{"compound": "hydrogen-covered 2×1 silicon (001) surface", "system": "band of the scissor of BH2 bonded to two Si (one mode per cell) at the reacting site after the step BH3(g) + H* → BH2* + H2(g) (at a surface Si atom), 2.4 nm² supercell", "method": "r2SCAN+rVV10", "remark": "not checked against measurements; other bonds also changed, which the equation doesn't show; the product may have lower forms", "out-of-plane IR intensity per cell [km/mol]": 4.6}